Simulation summary

compound  symmetry  case  theory  remark  result
BaNb2O6  Pbam  neutral O-site vacancy (V_O), site 4h at 0.2 0.54 0.5, O-rich  r²SCAN  -  unrelaxed defect formation energy 5.86 eV; total magnetic moment change ΔM 0.0 Bohr magnetons
mcbirneyite (Cu3V2O8)  -  neutral O-site vacancy (v_O), site 2i at 0.31 0.64 0.17, O-rich  r²SCAN  -  unrelaxed defect formation energy 4.28 eV
EuAuIn  Pnma  neutral In-site vacancy (V_In), In-rich  r²SCAN  -  unrelaxed defect formation energy 1.76 eV; total magnetic moment change ΔM 0.2 Bohr magnetons
ScZr4N5  I4/m  neutral Zr-site vacancy (V_Zr), Zr-rich  r²SCAN  -  unrelaxed defect formation energy 4.06 eV; total magnetic moment change ΔM 0.0 Bohr magnetons
CuHg2GaTe4  I-42m  neutral Te-site vacancy (V_Te), Te-rich  r2SCAN+rVV10  ends as Hg on Te's site beside a vacancy of Hg  unrelaxed defect formation energy 3.03 eV; total magnetic moment change ΔM 0.0 Bohr magnetons
Ni3Sn4  R-3m  neutral Sn-site vacancy (V_Sn), site 6c at 0 0 0.2, Sn-rich  r²SCAN  -  unrelaxed defect formation energy 1.82 eV; total magnetic moment change ΔM 0.0 Bohr magnetons
Cr2As  P4/nmm  neutral As vacancy, As-rich  r²SCAN  ends as Cr on As's site beside a vacancy of Cr  unrelaxed defect formation energy 2.94 eV; total magnetic moment change ΔM 0.0 Bohr magnetons
BaZn3(BO3)2F2  P-3  neutral F-site vacancy (V_F), F-rich  r²SCAN  -  unrelaxed defect formation energy 6.08 eV; total magnetic moment change ΔM 1 Bohr magnetons